First-principles data

monoclinic HfO2 (P21/c), F on O's site next to Ti on Hf's site, on the O site with 3 Hf neighbours at a mean 2.08 Å, net spin 0 μB at charge +1 and 1 μB at charge 0, in a metastable form at charge 0 | HISS (remark: the host also self-traps holes; such values missed their lab check) | 0 K emission peak width (FWHM) for capture of a VBM hole by the 0 charge state 0.59 eV
cubic Y₂O₃ (Ia3̄, no. 206), vanadium substitutional on Y, at the Y site with 6 O neighbors (average distance 2.28 Å), spin moment 0 μB in the +2 charge state and 1 μB in the +1 charge state | DFT-HSE06 (remark: the host also self-traps holes; such values missed their lab check) | 0 K emission peak width (FWHM) for capture of a VBM hole by the +1 charge state 0.48 eV
diamond cubic Si (Fd-3m), In on Si's site next to interstitial Fe, net spin 4 μB at charge +1 and 3 μB at charge 0 | DFT-HSE06 (remark: such values missed their lab check) | full width at half maximum of the emission band at 0 K for electron capture at charge +1 0.09 eV
low quartz (SiO₂), (C_{O} + Cuᵢ) complex, M_tot = 1 μ_B at q = 0, M_tot = 0 μ_B at q = -1, metastable state at q = -1 | DFT-HSE06 (remark: such values missed their lab check) | full width at half maximum of the emission band at 0 K for electron capture at charge 0 0.59 eV | 0 K emission peak width (FWHM) for capture of a VBM hole by the -1 charge state 0.61 eV
ZrHfO₄ (Pc, no. 7), (C_{O} + Hᵢ) complex, O position, neighbour shell 2 Hf + 1 Zr averaging 2.11 Å, spin moment 1 μB at q = +2, 0 μB at q = +1, metastable at q = +1 | DFT-HSE06 (remark: it has rearranged away from the named sites; one charge is never the lowest (negative U); such values missed their lab check) | full width at half maximum of the emission band at 0 K for electron capture at charge +2 0.55 eV
GaN, (Cd_{Ga} + Vac_{Ga}) complex, total magnetic moment 3 μB for q = -1 and 2 μB for q = -2 | DFT-HSE06 (remark: the spin is unsure; the pair isn't bound at some charges; such values missed their lab check) | 0 K emission peak width (FWHM) for capture of a VBM hole by the -2 charge state 0.34 eV
MgO, point defect Pd_{Mg}, total magnetic moment 2 μB for q = 0 and 1 μB for q = -1 | DFT-HSE06 (remark: such values missed their lab check) | full width at half maximum of the emission band at 0 K for electron capture at charge 0 0.70 eV | 0 K emission peak width (FWHM) for capture of a VBM hole by the -1 charge state 0.69 eV
zinc-blende ZnS, point defect S_{Zn}, total magnetic moment 1 μB for q = +1 and 0 μB for q = 0 | DD-r2SCAN (remark: such values missed their lab check) | full width at half maximum of the emission band at 0 K for electron capture at charge +1 0.18 eV
GaAs, point defect Feᵢ, M_tot = 4 μ_B at q = +2, M_tot = 3 μ_B at q = +1, metastable state at q = +2 | DFT-HSE06 (remark: such values missed their lab check) | full width at half maximum of the emission band at 0 K for electron capture at charge +2 0.11 eV
AlN, (Si_{Al} + Vac_{Al}) complex, M_tot = 1 μ_B at q = -1, M_tot = 0 μ_B at q = -2, metastable state at q = -1 | DFT-r2SCAN (remark: such values missed their lab check) | full width at half maximum of the emission band at 0 K for electron capture at charge -1 0.53 eV | 0 K emission peak width (FWHM) for capture of a VBM hole by the -2 charge state 0.42 eV
zinc-blende CdTe (F-43m), Sb on Cd's site, net spin 1 μB at charge +2 and 0 μB at charge +1 | DFT-r2SCAN (remark: one charge would lose its carrier to a band; such values missed their lab check) | full width at half maximum of the emission band at 0 K for electron capture at charge +2 0.13 eV
zinc-blende SiGe, (B_{Si} + Vac_{Si}) complex, atomically ordered alloy, net magnetization 2 μB/cell (q = -1), 1 μB/cell (q = -2) | DFT-r2SCAN (remark: the spin is unsure; the pair isn't bound at some charges; such values missed their lab check) | full width at half maximum of the emission band at 0 K for electron capture at charge -1 0.05 eV | 0 K emission peak width (FWHM) for capture of a VBM hole by the -2 charge state 0.09 eV
CuAu-I ordered GaInAs₂, point defect Pd_{Ga}, total magnetic moment 0 μB for q = +1 and 1 μB for q = 0 | DFT-r2SCAN (remark: such values missed their lab check) | full width at half maximum of the emission band at 0 K for electron capture at charge +1 0.07 eV
ZnO, point defect Oᵢ, total magnetic moment 1 μB for q = +1 and 0 μB for q = 0 | DD-r2SCAN (remark: such values missed their lab check) | full width at half maximum of the emission band at 0 K for electron capture at charge +1 0.55 eV
GaP, point defect Pᵢ, M_tot = 0 μ_B at q = +1, M_tot = 1 μ_B at q = 0, metastable state at q = 0 | DFT-r2SCAN (remark: such values missed their lab check) | 0 K emission peak width (FWHM) for capture of a VBM hole by the 0 charge state 0.21 eV
rhombohedral AlLaO₃ (R3̄c, no. 167), point defect Co_{Al}, total magnetic moment 3 μB for q = -1 and 2 μB for q = -2 | DFT-HSE06 (remark: such values missed their lab check) | 0 K emission peak width (FWHM) for capture of a VBM hole by the -2 charge state 0.51 eV
β-Si₃N₄, (O_{N} + Vac_{N}) complex, 3-fold Si-coordinated N site (mean distance 1.73 Å) and 3-fold Si-coordinated N site (mean distance 1.74 Å), total magnetic moment 1 μB for q = +1 and 0 μB for q = 0 | DFT-r2SCAN (remark: one charge is never the lowest (negative U); such values missed their lab check) | full width at half maximum of the emission band at 0 K for electron capture at charge +1 0.62 eV
diamond (C), (N_{C} + Vac_{C}) complex, total magnetic moment 0 μB for q = +1 and 1 μB for q = 0 | DFT-r2SCAN (remark: may be a broken-symmetry spin state; such values missed their lab check) | full width at half maximum of the emission band at 0 K for electron capture at charge +1 0.24 eV | 0 K emission peak width (FWHM) for capture of a VBM hole by the 0 charge state 0.23 eV
4H-SiC, point defect Al_{C}, at a cubic (k) C lattice site, total spin moment 0 μB in the +5 charge state and 1 μB in the +4 charge state | DFT-HSE06 (remark: it has rearranged away from the named sites; an unsure charge correction; such values missed their lab check) | full width at half maximum of the emission band at 0 K for electron capture at charge +5 0.39 eV
ZnGaInO₄ (P2/m, no. 10), (Ga_{Zn} + Vac_{Zn}) complex, no cation disorder, net spin moment per supercell 1 μB in charge state 0 and 0 μB in charge state -1 | DFT-HSE06 (remark: one charge is never the lowest (negative U); such values missed their lab check) | full width at half maximum of the emission band at 0 K for electron capture at charge 0 0.51 eV
monoclinic ZrO₂, point defect Fe_{Zr}, total magnetic moment 6 μB for q = +2 and 5 μB for q = +1 | HISS (remark: such values missed their lab check) | full width at half maximum of the emission band at 0 K for electron capture at charge +2 0.60 eV
beta-Ga2O3 (C2/m), Ca on Ga's site next to a vacancy of Ga, on the Ga site with 4 O neighbours at a mean 1.84 Å and the Ga site with 6 O neighbours at a mean 2.00 Å, net spin 2 μB at charge +2 and 1 μB at charge +1, in a metastable form at charge +2 and +1 | HISS (remark: one charge is never the lowest (negative U); the same atoms are lower as another defect; may be a broken-symmetry spin state; such values missed their lab check) | full width at half maximum of the emission band at 0 K for electron capture at charge +2 0.62 eV
HfSiO4 (I41/amd), vanadium (V, which isn't a vacancy) on Hf's site, net spin 0 μB at charge +1 and 1 μB at charge 0 | DFT-HSE06 (remark: such values missed their lab check) | full width at half maximum of the emission band at 0 K for electron capture at charge +1 0.54 eV
alpha-Al₂O₃ (R3̄c, no. 167), point defect Sn_{Al}, total magnetic moment 0 μB for q = +1 and 1 μB for q = 0 | DD-r2SCAN (remark: one charge is never the lowest (negative U); such values missed their lab check) | full width at half maximum of the emission band at 0 K for electron capture at charge +1 0.75 eV | 0 K emission peak width (FWHM) for capture of a VBM hole by the 0 charge state 0.77 eV